Relaxed structures from a DFT study of interstitial H in amorphous Sn-Zn oxide (Sn:Zn = 1:2)

They can include metastable forms and reference structures, such as a clean host or a free molecule. Learned potentials proposed many of the starting structures, and made any amorphous part.

A periodic cell (HO88Sn22Zn44, charge -1), relaxed in r2SCAN:
155
Lattice="12.3566 0 0 0 12.3566 0 0 0 12.3566" pbc="T T T"
O 8.27 0.882 0.008
Zn 10.63 5.793 0.267
Zn 6.282 1.09 0.396
Zn 2.858 1.903 0.389
O 2.134 7.638 0.413
O 0.946 1.531 0.511
Zn 6.368 9.457 0.634
O 4.79 2.352 0.701
Zn 11.503 2.396 0.681
O 7.049 4.355 0.656
O 4.338 9.084 0.705
O 5.75 11.619 0.655
O 4.279 5.552 0.863
Sn 7.673 6.397 0.97
Zn 11.336 9.169 0.952
O 2.711 11.85 1.141
O 11.626 7.197 1.233
O 8.224 8.448 1.225
Sn 0.561 11.974 1.184
O 0.988 4.459 1.325
O 9.64 2.741 1.426
Zn 1.11 6.374 1.55
O 0.477 10.055 1.849
Zn 2.207 9.047 1.944
O 11.038 0.277 1.952
Sn 9.022 0.878 2.005
O 9.43 5.788 1.964
O 7.115 1.601 2.279
Zn 7.195 3.555 2.543
Zn 6.353 11.697 2.541
O 2.814 1.964 2.649
O 6.652 6.264 2.647
O 8.354 11.43 2.601
Zn 4.787 2.242 2.736
Zn 4.811 5.564 2.773
O 10.455 9.137 2.758
O 6.399 9.685 2.798
Zn 10.192 3.987 2.87
Sn 1.531 3.474 2.996
Sn 8.417 9.396 2.999
O 12.01 2.623 3.098
Sn 10.713 7.079 3.118
O 1.338 7.632 3.092
O 2.784 5.043 3.202
Sn 2.973 12.114 3.175
O 0.972 12.313 3.219
O 4.887 0.332 3.335
O 3.108 10.07 3.501
O 5.483 3.825 3.578
O 11.46 5.301 3.592
Zn 4.84 9.04 3.623
Sn 11.66 0.831 4.025
O 8.516 3.919 3.998
O 4.385 7.18 3.977
Zn 12 9.863 3.985
O 9.553 1.244 4.092
Zn 7.809 5.79 4.11
O 8.853 7.451 4.085
Sn 2.49 6.648 4.352
O 11.048 11.411 4.831
O 1.452 3.273 5.048
O 11.314 7.973 4.98
O 8.56 9.904 4.969
Zn 9.079 11.77 5.106
Zn 5.086 0.555 5.32
Zn 12.007 4.589 5.261
O 3.038 12.106 5.291
Sn 8.72 2.569 5.616
O 6.616 5.508 5.623
O 1.139 5.907 5.601
O 4.138 2.232 5.665
O 6.769 2.178 5.689
Sn 5.457 3.813 5.66
O 4.823 9.417 5.651
O 0.816 9.96 5.721
O 6.598 11.792 5.737
O 10.558 3.362 5.848
O 0.215 0.953 5.925
Zn 2.178 1.493 5.869
O 3.852 5.14 5.856
Sn 9.473 8.264 5.935
Sn 2.859 10.091 5.855
O 2.606 8.018 5.967
Zn 4.581 7.404 6.075
Zn 0.553 7.864 6.251
Zn 6.587 9.909 6.295
Sn 2.18 4.401 6.648
O 8.941 0.627 6.695
Zn 12.024 11.262 6.698
O 9.264 6.385 6.804
O 7.561 8.294 6.804
Zn 11.907 2.343 7.066
O 8.313 3.785 7.341
O 0.183 4.234 7.282
Zn 10.062 4.657 7.347
Sn 7.229 6.365 7.302
O 10.289 9.474 7.32
Sn 6.978 0.276 7.527
O 2.459 2.622 7.671
Zn 4.365 2.223 7.772
O 5.59 3.702 7.806
O 5.289 6.881 7.751
O 2.953 10.521 7.84
O 4.988 0.462 7.943
O 12.321 7.116 7.918
O 7.076 10.716 8.261
O 2.368 5.348 8.442
Zn 9.98 0.484 8.509
O 10.646 2.258 8.46
Zn 8.759 9.798 8.604
O 11.821 11.778 8.557
Zn 11.123 8.292 8.751
O 7.63 1.375 9.002
Sn 0.382 5.467 8.968
Zn 3.905 6.299 8.982
Sn 7.258 3.364 9.065
Zn 3.545 12.085 9.072
O 10.687 5.088 9.182
O 7.457 5.678 9.188
Zn 3.281 9.403 9.277
O 9.35 8.198 9.612
H 6.084 8.43 9.553
Zn 2.361 2.82 9.651
O 9.513 11.37 9.737
O 0.545 3.577 9.943
Zn 9.261 6.212 9.877
Zn 6.121 10.091 9.925
O 0.056 9.096 10.01
O 2.476 0.935 10.119
Sn 10.824 3.191 10.205
Zn 6.382 6.96 10.241
O 3.176 7.839 10.254
Sn 11.426 10.795 10.327
O 8.819 3.527 10.434
O 4.318 10.738 10.361
O 6.056 3.071 10.657
O 4.764 5.801 10.667
Zn 0.699 0.948 10.793
O 0.615 6.137 10.834
Zn 1.225 7.941 11.011
O 11.211 1.456 11.145
O 2.966 3.53 11.423
O 7.433 10.032 11.363
Zn 8.48 11.648 11.367
Zn 8.936 8.693 11.55
O 0.453 11.48 11.583
Zn 1.076 4.418 11.75
O 9.007 6.586 11.762
Sn 4.921 4.107 11.905
O 10.359 10.036 11.93
O 11.22 4.115 11.991
Sn 4.091 7.287 12.136
Zn 8.334 3.033 12.209
O 6.246 7.375 12.16
Zn 4.054 10.963 12.313

A periodic cell (HO88Sn22Zn44, charge -1), relaxed in HSE06:
155
Lattice="12.3566 0 0 0 12.3566 0 0 0 12.3566" pbc="T T T"
O 8.289 0.873 0.03
Zn 10.625 5.792 0.281
Zn 6.294 1.094 0.407
Zn 2.846 1.964 0.419
O 2.153 7.641 0.422
O 0.945 1.518 0.5
Zn 11.489 2.381 0.647
Zn 6.382 9.432 0.641
O 4.807 2.373 0.694
O 7.076 4.35 0.661
O 4.381 9.069 0.66
O 5.75 11.631 0.657
O 4.292 5.549 0.851
Sn 7.674 6.382 0.978
Zn 11.315 9.181 0.97
O 8.207 8.436 1.249
O 2.697 11.812 1.157
Sn 0.566 11.983 1.189
O 0.992 4.457 1.323
O 11.615 7.202 1.25
O 9.652 2.734 1.438
Zn 1.103 6.379 1.552
O 0.452 10.078 1.851
O 11.049 0.296 1.96
Sn 9.029 0.882 2.018
O 9.427 5.794 1.972
Zn 2.159 9.051 1.959
O 7.128 1.59 2.29
Zn 7.195 3.548 2.549
Zn 6.359 11.7 2.533
O 2.805 1.989 2.614
O 6.659 6.237 2.647
O 8.368 11.427 2.584
Zn 4.774 2.243 2.735
Zn 4.812 5.556 2.773
O 10.438 9.126 2.767
O 6.404 9.693 2.819
Zn 10.19 3.984 2.888
Sn 1.531 3.484 2.994
Sn 8.413 9.403 3.004
O 12.024 2.637 3.133
Sn 10.692 7.079 3.12
O 1.329 7.628 3.098
O 2.768 5.055 3.195
Sn 2.971 12.086 3.171
O 0.987 12.344 3.208
O 4.867 0.328 3.325
O 3.104 10.06 3.495
O 5.481 3.818 3.584
O 11.447 5.318 3.6
Zn 4.841 9.039 3.635
Sn 11.671 0.841 4.017
O 8.515 3.91 4.009
O 4.374 7.176 3.974
Zn 11.957 9.85 4.026
O 9.57 1.246 4.1
Zn 7.806 5.785 4.122
O 8.849 7.45 4.089
Sn 2.486 6.653 4.339
O 11.071 11.436 4.837
O 1.475 3.287 5.038
O 11.296 7.979 4.979
O 8.586 9.906 4.957
Zn 9.108 11.769 5.126
Zn 12.022 4.581 5.248
Zn 5.089 0.546 5.31
O 3.032 12.09 5.277
Sn 8.723 2.566 5.623
O 6.624 5.491 5.643
O 1.155 5.906 5.59
O 4.155 2.226 5.653
O 6.781 2.185 5.682
Sn 5.468 3.806 5.658
O 4.803 9.418 5.656
O 0.825 9.969 5.734
O 6.594 11.792 5.759
O 0.225 0.97 5.916
Zn 2.194 1.507 5.855
O 10.549 3.375 5.852
O 3.864 5.123 5.853
O 2.596 8.021 5.943
Sn 9.452 8.262 5.93
Sn 2.854 10.086 5.858
Zn 4.559 7.396 6.073
Zn 0.547 7.85 6.247
Zn 6.555 9.916 6.325
Sn 2.189 4.411 6.639
O 8.934 0.628 6.704
Zn 12.094 11.321 6.697
O 9.233 6.396 6.803
O 7.536 8.293 6.77
Zn 11.906 2.366 7.056
O 8.327 3.75 7.348
O 0.2 4.243 7.269
Zn 10.04 4.673 7.342
Sn 7.208 6.386 7.299
O 10.255 9.44 7.324
Sn 6.979 0.274 7.533
O 2.483 2.648 7.656
O 5.279 6.888 7.749
Zn 4.381 2.225 7.752
O 5.61 3.695 7.792
O 2.955 10.506 7.831
O 4.996 0.465 7.938
O 12.318 7.109 7.918
O 7.081 10.723 8.27
O 2.358 5.367 8.419
Zn 9.995 0.478 8.52
O 10.671 2.244 8.467
Zn 8.764 9.797 8.616
O 11.822 11.754 8.57
Zn 11.112 8.282 8.746
O 7.604 1.381 8.996
Sn 0.382 5.464 8.952
Zn 3.894 6.302 8.987
Sn 7.261 3.362 9.054
Zn 3.546 12.085 9.056
O 10.691 5.088 9.172
O 7.454 5.681 9.164
Zn 3.312 9.41 9.286
Zn 2.343 2.816 9.64
O 9.339 8.184 9.619
H 6.055 8.427 9.554
O 9.528 11.365 9.752
O 0.539 3.589 9.929
Zn 9.251 6.198 9.884
Zn 6.131 10.104 9.943
O 0.029 9.081 10.032
O 2.442 0.933 10.061
Sn 10.826 3.202 10.19
Zn 6.381 6.946 10.244
O 3.181 7.846 10.265
Sn 11.421 10.777 10.332
O 8.824 3.521 10.418
O 4.322 10.753 10.356
O 6.058 3.116 10.641
O 4.748 5.806 10.672
Zn 0.69 0.93 10.787
O 0.625 6.132 10.809
Zn 1.24 7.926 11.002
O 11.21 1.481 11.134
O 2.971 3.528 11.419
O 7.437 10.026 11.376
Zn 8.525 11.618 11.413
Zn 8.93 8.676 11.55
O 0.414 11.483 11.597
Zn 1.066 4.423 11.741
O 9.003 6.577 11.774
Sn 4.916 4.111 11.895
O 10.342 10.035 11.932
O 11.212 4.12 11.976
Sn 4.099 7.28 12.133
Zn 8.362 3.042 12.208
O 6.259 7.333 12.161
Zn 4.068 10.956 12.318

A periodic cell (HO88Sn22Zn44, charge +1), relaxed in r2SCAN:
155
Lattice="12.3566 0 0 0 12.3566 0 0 0 12.3566" pbc="T T T"
O 8.298 0.81 0.031
Zn 10.651 5.819 0.211
O 6.97 4.311 0.344
Zn 2.828 1.837 0.39
O 2.134 7.634 0.416
Zn 6.334 1 0.46
O 0.898 1.494 0.514
Zn 6.37 9.455 0.547
O 4.826 2.26 0.598
O 4.408 9.039 0.627
O 5.756 11.536 0.618
Zn 11.506 2.425 0.67
O 4.293 5.512 0.825
Sn 7.667 6.351 0.865
Zn 11.279 9.188 0.923
O 2.679 11.802 1.116
O 11.616 7.22 1.198
O 8.095 8.415 1.173
Sn 0.516 11.952 1.2
O 0.938 4.44 1.33
O 9.66 2.727 1.434
Zn 1.083 6.355 1.547
O 9.417 5.787 1.879
O 0.418 10.033 1.887
O 11.026 0.253 1.994
Sn 9.019 0.871 2.035
Zn 2.139 9.013 1.966
O 7.133 1.707 2.245
Zn 7.144 3.676 2.488
O 6.715 5.885 2.536
Zn 6.313 11.587 2.53
O 2.844 1.942 2.568
O 8.3 11.419 2.562
Zn 4.827 2.205 2.663
Zn 4.767 5.494 2.746
O 10.378 9.127 2.698
Zn 10.161 4.014 2.836
O 6.368 9.629 2.822
Sn 1.563 3.435 2.978
Sn 8.37 9.377 2.969
O 12.039 2.625 3.128
Sn 10.676 7.082 3.072
O 1.317 7.591 3.096
Sn 2.973 12.071 3.143
O 2.787 5.01 3.183
O 0.992 12.309 3.208
O 4.889 0.294 3.251
O 3.103 10.024 3.477
O 5.454 3.76 3.601
O 11.4 5.313 3.573
Zn 4.821 8.969 3.631
O 4.398 7.112 3.917
Zn 12.008 9.838 3.947
Sn 11.71 0.838 4.04
O 8.499 3.918 3.996
O 8.797 7.46 4.043
O 9.572 1.214 4.095
Zn 7.806 5.793 4.144
Sn 2.5 6.615 4.338
O 11.126 11.402 4.824
O 11.292 8.006 4.915
O 8.539 9.922 4.939
O 1.508 3.26 5.055
Zn 9.201 11.716 5.086
Zn 5.018 0.574 5.22
Zn 12.061 4.526 5.174
O 3.057 12.062 5.262
O 4.138 2.203 5.63
Sn 8.771 2.571 5.555
O 6.547 5.564 5.604
O 1.123 5.879 5.566
Sn 5.425 3.765 5.656
O 4.813 9.313 5.658
O 0.84 9.911 5.718
O 6.822 2.084 5.787
O 10.622 3.333 5.795
Sn 2.871 10.042 5.815
O 6.395 11.759 5.767
O 0.296 0.939 5.946
Zn 2.27 1.51 5.913
O 3.867 5.184 5.89
Sn 9.469 8.296 5.892
O 2.614 7.965 5.965
Zn 4.563 7.299 6.133
Zn 0.536 7.821 6.206
Zn 6.52 9.899 6.336
O 9.001 0.563 6.659
Sn 2.188 4.41 6.663
O 9.241 6.396 6.723
Zn 12.101 11.25 6.686
O 7.589 8.354 6.853
Zn 11.918 2.327 7.054
Zn 10.118 4.701 7.24
Sn 7.049 0.397 7.335
O 8.421 3.737 7.271
O 0.215 4.194 7.29
Sn 7.225 6.408 7.263
O 10.279 9.515 7.273
O 5.734 3.868 7.682
O 2.654 2.712 7.77
O 12.225 7.075 7.848
O 3.012 10.544 7.805
O 5.362 7.04 7.92
O 7.04 10.833 8.232
O 5.007 0.722 8.401
O 10.652 2.201 8.443
O 2.323 5.455 8.402
Zn 10.064 0.412 8.467
Zn 4.477 2.683 8.469
Zn 8.717 9.831 8.538
O 11.884 11.735 8.555
Zn 11.108 8.327 8.672
Sn 0.351 5.474 8.95
O 7.538 1.369 8.95
Sn 7.343 3.373 8.966
Zn 3.837 6.39 8.961
Zn 3.285 12.078 9.026
O 10.659 5.049 9.128
O 7.559 5.607 9.098
H 5.508 0.807 9.234
Zn 3.345 9.419 9.248
O 9.321 8.222 9.538
Zn 2.222 2.777 9.697
O 9.529 11.349 9.699
Zn 9.344 6.274 9.794
O 0.493 3.598 9.947
Zn 6.143 10.594 9.944
O 0.012 9.037 10.013
O 2.352 0.904 10.142
O 5.657 3.101 10.194
Sn 10.787 3.169 10.171
O 3.194 7.884 10.249
Zn 6.397 6.423 10.307
Sn 11.418 10.748 10.302
O 4.296 10.816 10.331
O 8.759 3.443 10.424
O 4.62 5.718 10.632
Zn 0.593 0.906 10.829
O 0.588 6.138 10.823
Zn 1.215 7.933 11.023
O 11.138 1.453 11.157
O 7.403 10.011 11.236
Zn 8.644 11.548 11.445
O 2.894 3.466 11.466
Zn 8.889 8.653 11.469
O 0.397 11.423 11.609
O 9.012 6.587 11.682
Sn 4.872 4.019 11.849
Zn 1.042 4.423 11.756
O 10.262 10.055 11.911
O 11.153 4.11 11.954
O 6.25 7.302 11.965
Sn 4.076 7.249 12.115
Zn 8.411 2.97 12.24
Zn 4.019 10.918 12.315

A periodic cell (HO88Sn22Zn44, charge +1), relaxed in HSE06:
155
Lattice="12.3566 0 0 0 12.3566 0 0 0 12.3566" pbc="T T T"
O 8.309 0.806 0.027
Zn 10.598 5.795 0.252
Zn 6.333 1.042 0.406
Zn 2.814 1.847 0.403
O 2.162 7.644 0.4
O 0.893 1.494 0.505
O 4.807 2.293 0.645
Zn 11.468 2.396 0.639
O 4.431 9.034 0.616
Zn 6.384 9.481 0.574
O 5.762 11.572 0.61
O 7.104 4.346 0.654
O 4.305 5.513 0.832
Zn 11.259 9.185 0.936
Sn 7.656 6.38 0.969
O 2.676 11.807 1.115
O 11.588 7.213 1.206
O 8.114 8.452 1.189
Sn 0.521 11.964 1.183
O 0.98 4.463 1.311
O 9.64 2.727 1.439
Zn 1.064 6.383 1.503
O 9.405 5.817 1.948
Zn 2.123 9.036 1.945
O 0.409 10.059 1.858
O 11.032 0.277 1.966
Sn 9.026 0.863 2.002
O 7.123 1.58 2.272
Zn 7.204 3.542 2.516
Zn 6.354 11.672 2.513
O 2.813 1.973 2.582
O 6.631 6.237 2.631
O 8.358 11.419 2.602
Zn 4.782 2.242 2.676
O 10.379 9.114 2.72
Zn 4.799 5.522 2.767
O 6.38 9.695 2.832
Zn 10.176 3.998 2.861
Sn 1.542 3.471 2.962
Sn 8.369 9.381 2.988
O 12.033 2.641 3.123
Sn 10.674 7.086 3.091
O 1.298 7.614 3.064
Sn 2.958 12.069 3.131
O 2.793 5.026 3.197
O 0.987 12.33 3.186
O 4.853 0.317 3.251
O 3.099 10.042 3.468
O 5.501 3.775 3.609
O 11.423 5.326 3.566
Zn 4.839 8.989 3.625
Zn 11.988 9.843 3.946
Sn 11.688 0.846 4
O 8.492 3.918 4
O 4.367 7.142 3.97
O 9.579 1.242 4.086
Zn 7.777 5.799 4.117
O 8.818 7.464 4.078
Sn 2.47 6.652 4.294
O 11.113 11.413 4.786
O 11.293 7.996 4.932
O 8.547 9.916 4.947
O 1.517 3.259 5.016
Zn 9.189 11.731 5.033
Zn 5.033 0.555 5.192
Zn 12.03 4.579 5.197
O 3.039 12.085 5.247
O 1.156 5.887 5.545
Sn 8.768 2.572 5.568
O 4.196 2.197 5.732
Sn 5.499 3.798 5.67
O 6.612 5.526 5.668
O 4.79 9.361 5.651
O 0.843 9.944 5.698
Zn 2.166 1.487 5.833
O 6.832 2.102 5.762
O 10.576 3.386 5.811
Sn 2.859 10.058 5.808
O 6.418 11.779 5.788
O 0.211 0.959 5.902
O 3.901 5.118 5.906
O 2.59 7.992 5.931
Sn 9.467 8.296 5.899
Zn 4.525 7.318 6.102
Zn 0.54 7.836 6.212
Zn 6.505 9.908 6.338
Sn 2.181 4.408 6.611
O 9.011 0.567 6.66
Zn 12.096 11.273 6.656
O 9.22 6.424 6.772
O 7.585 8.38 6.854
Zn 11.913 2.377 7.035
O 0.2 4.244 7.239
O 8.377 3.68 7.313
Zn 10.038 4.697 7.286
Sn 7.216 6.469 7.293
O 10.282 9.476 7.286
Sn 7.106 0.354 7.359
O 2.438 2.628 7.647
Zn 4.325 2.306 7.76
O 5.634 3.7 7.77
O 2.996 10.515 7.797
O 5.327 7.03 7.856
O 12.298 7.091 7.875
O 7.07 10.818 8.241
O 4.989 0.594 8.384
O 10.677 2.199 8.442
O 2.351 5.362 8.389
Zn 10.142 0.4 8.472
Zn 8.743 9.807 8.56
O 11.901 11.699 8.552
Zn 11.115 8.291 8.689
Sn 0.375 5.457 8.925
O 7.416 1.351 8.98
Sn 7.288 3.352 9.007
Zn 3.866 6.318 8.957
O 10.682 5.064 9.13
O 7.534 5.605 9.084
Zn 3.258 12.018 9.074
H 5.492 0.887 9.165
Zn 3.38 9.378 9.223
Zn 2.269 2.789 9.627
O 9.33 8.188 9.562
O 9.559 11.345 9.7
Zn 9.327 6.237 9.834
O 0.502 3.583 9.908
Zn 6.15 10.608 9.949
O 0.007 9.029 10.033
O 2.347 0.922 10.102
Sn 10.805 3.182 10.157
O 3.228 7.852 10.238
Sn 11.428 10.73 10.305
O 4.294 10.774 10.333
O 8.804 3.457 10.391
Zn 6.453 6.299 10.424
O 6.031 3.191 10.581
O 4.623 5.706 10.65
Zn 0.601 0.921 10.813
O 0.643 6.117 10.781
Zn 1.254 7.908 10.982
O 11.147 1.475 11.137
O 7.404 10.013 11.24
O 2.901 3.441 11.43
Zn 8.665 11.537 11.449
Zn 8.877 8.638 11.482
O 0.379 11.446 11.598
Zn 1.025 4.404 11.729
O 8.96 6.557 11.724
Sn 4.809 4.024 11.883
O 11.175 4.12 11.948
O 10.266 10.048 11.902
O 6.252 7.261 12.015
Sn 4.098 7.252 12.111
Zn 8.387 3.051 12.206
Zn 4.039 10.91 12.325
